First-principles data

single scandium solute atom on a substitutional site 1.2 Å below the (110) surface of copper; rev-vdW-DF2; h_Sc above the clean-surface top atomic plane -0.85 Å; off-centre displacement of the scandium atom 0.31 Å; Sc–Cu nearest-neighbour distance 2.59 Å; Bader effective charge of Sc 1.39 e; greatest distance moved by a host atom 0.29 Å
amorphous ternary oxide containing indium and zinc in a mole ratio of 2 to 1, O atom (bonded to 3 In and 1 Zn; 3.34 Å from the defect) at an O vacancy holding two H (charge +2; as one H on metal and a hydroxyl; the missing O was bonded to 4 In; nearest metals In at 2.1 Å, In at 2.3 Å, In at 2.3 Å, In at 2.7 Å and Zn at 3.7 Å); LAK on r2SCAN geometries (remark: such values missed their lab check; a learned potential made the glass); C_Q(¹⁷O) 3.08 MHz
the aqueous oxidation of the Si-As bond of SiF3-AsH2 (a cluster model of arsenic-doped silicon) by HO2⁻, 3 further explicit waters, etchant at 1 mol/L, multistep oxidation; PBE0-D3(BJ)/SMD//B3LYP-D4 (remark: this method missed its lab check); largest free energy barrier at 25 °C measured from the reactants or any preceding minimum 29.0 kJ mol⁻¹; log10 of the Eyring rate constant per bond (s⁻¹) at 25 °C and 1 M etchant 7.7
clean (0001) surface of β-Si3N4, C atom (in C2H5; bonded to 3 H and C; one of 3 alike) of reacted AlEt3 (split into Al (on N) and 3 × C2H5 (on Si)), surface concentration Γ = 0.67 nm⁻²; PBEsol ΔSCF on r2SCAN+rVV10 geometries (remark: its lab check passed, but had no case like this; the surface is metastable, as it has a lower form; other products may be lower); C 1s BE (vs. E_vac of the adsorbate-free surface, one-point calibration to experiment) 289.79 eV
Al–P bond cleavage in AlCl2(H2O)-PH2 (a cluster model of AlP) by OH⁻ in aqueous solution, explicit solvation by 3 extra waters, 1 molar etchant, hydrolytic mechanism; ωB97M-V/SMD//B3LYP-D4 (remark: this method missed its lab check; the change with temperature is unreliable; a lower path may exist; the metal has fewer neighbors than in many solids, so may react far more easily than its film; the metal may hold too few waters; ωB97M-V's barriers on metals are below measured ones); largest free energy barrier at 80 °C measured from the reactants or any preceding minimum 47.2 kJ mol⁻¹; log10 of the Eyring rate constant per bond (s⁻¹) at 80 °C and 1 M etchant 5.9
amorphous In-Ga-Zn-O (In:Ga:Zn = 5:1:3), In atom (bonded to 6 O at 2.03 to 2.47 Å), pristine, quenched model 6; HSE06 on r2SCAN geometries (remark: such values missed their lab check, which had only other elements; a learned potential made the glass); ¹¹⁵In NMR quadrupolar coupling parameter C_Q -284 MHz
H3PO4-mediated Si–N bond hydrolysis in SiF3–N(CH3)SiH3 (SiCN cluster model) in water, 3 added explicit waters, c(etchant) = 1 mol/L, along the associative path; ωB97M-V/SMD//B3LYP-D4 (remark: this method missed its lab check; ωB97M-V's Si-N barriers are far below those from measured etch rates); ΔE‡_elec(gas) contribution to ΔG‡ (25 °C) 87.8 kJ mol⁻¹; implicit-solvent correction to the activation free energy at 25 °C -35.0 kJ mol⁻¹; zero-point energy contribution to the Gibbs free energy of activation at 25 °C -3.6 kJ mol⁻¹; thermal enthalpy term ΔH‡_therm of the Gibbs energy of activation at 25 °C -0.2 kJ mol⁻¹; ΔG‡ − ΔH‡ at 25 °C (entropic term, −TΔS‡) -0.8 kJ mol⁻¹
amorphous ternary oxide containing indium and gallium in a mole ratio of 1 to 5, O atom (bonded to 1 In and 2 Ga; 3.78 Å from the defect) at interstitial H (charge -1; as H on metal; nearest metals Ga at 1.5 Å, Ga at 2.6 Å, Ga at 2.7 Å, In at 2.8 Å and Ga at 3.1 Å); HSE06 on r2SCAN geometries (remark: such values missed their lab check; a learned potential made the glass; usually not the lowest form at this charge; includes a lasting rearrangement of the glass); C_Q(¹⁷O) 5.07 MHz
1L HfS2 sliding on 1L ZrS2 in parallel orientation from AbC-AbC to AbC-BcA stacking, stacking order: bottom → top, anions: uppercase, in-plane lattices: strained to match; rev-vdW-DF2 (remark: not checked against measurements; this method probably binds layers somewhat too strongly); layer–layer binding energy Eb in the AbC AbC stacking 19.23 meV/Å^2; Eb for sliding from AbC AbC stacking 30.48 meV per unit cell; sliding barrier per unit area out of AbC AbC stacking 2.660 meV/Å^2; interlayer sliding barrier out of the AbC BcA stacking 2.56 meV per unit cell
N2H4* → NH2NH* + H* on Mo(321) precovered with 9.0 CO/nm², periodic surface cell of 1.11 square nanometres; RPBE//rev-vdW-DF2 (remark: the layer has a lower arrangement that the search missed; counts from the reactant's rearranged layer; the search may have missed a lower arrangement of the layer); ΔETS relative to the clean surface (gas-phase reference for both) 0.37 eV
amorphous ternary oxide containing indium and zinc in a mole ratio of 1 to 2, O atom (neighbours Zn at 1.95 Å (which has 4 O), Zn at 1.98 Å (4 O), In at 2.09 Å (5 O), In at 2.21 Å (5 O)), melt-quench model no. 3, without defects, 1 eV smearing, energy calibration from the experimental ZnO peak position; r2SCAN with half a core hole (remark: not checked against measurements; a learned potential made the glass); O K-edge absorption intensity at the top of peak 1 of 3 (as a cross section) 0.75 Mb; peak absorption cross section at the oxygen K edge (2nd peak out of 3) 1.03 Mb; O K-edge NEXAFS cross section at the 3rd of 3 maxima 0.48 Mb
a-CaMgSi2O6, reaction Si-O + HF → Si-F + H-O of one molecule with one Si-O bond, for one representative 1.65 Å Si–O bond, attacked Si coordinated by 4 O, leaving O by 2 Si, Si–O–Si angle 121°; r2SCAN+rVV10 (remark: a learned potential made the glass; other bonds change too; rough, as the saddle's unstable mode wasn't resolved); ZPE(TS) − ZPE(free gas) − ZPE(empty glass) 0.09 eV
the reaction Al(CH3CH(CH2)CH3)F2* → Al(CH3CH(CH2)CH3)F* + F* on Al/Ru-terminated RuAl(110); harmonic transition-state theory on optB88-vdW//rev-vdW-DF2 (remark: the same calculation in rev-vdW-DF2 missed its lab check on barriers); lg(k_fwd/s⁻¹) at 200 °C 6.7; lg(k_fwd/s⁻¹) at 300 °C 7.9; lg(k_fwd/s⁻¹) at 400 °C 8.7; log10 of the reaction probability per incident gas molecule at 300 °C 0.0
reaction Ti(CH3)2Cp2* → Ti(CH3)2(Cp)* + (Cp)* on Si/Ti-terminated Ti5Si3(0001); RPBE//rev-vdW-DF2 (remark: this method puts whole depositions too far uphill; the program warned about an electronic state); reaction energy relative to isolated adsorbed species, without coadsorbate interactions -1.46 eV
clean InAs(110) surface, etch step COF2(g) → COF (on 1 As) + F (on 1 In) (COF2 breaking its C-F bond), in-plane supercell area: 1.57 nm2; r2SCAN+rVV10; ZPE correction to the adsorption energy before reaction 0.02 eV; zero-point energy correction to the reaction energy, from separated reactants to product -0.04 eV
aqueous [Hf(C4H4O4)(OH)2(H2O)2], octahedral, singlet, ligand bound by 2 carboxyl O; ligand, in any protonation state: succinate; B3LYP-D4/C-PCM with no outer waters; minimum Hf–O_carboxyl bond distance 2.087 Å; largest distance from Hf to a coordinated carboxyl O atom 2.103 Å; Hf–O distance to the hydroxido ligand 1.985 Å; min. Hf–water bond length 2.271 Å; greatest hafnium–oxygen bond length to an aqua ligand 2.329 Å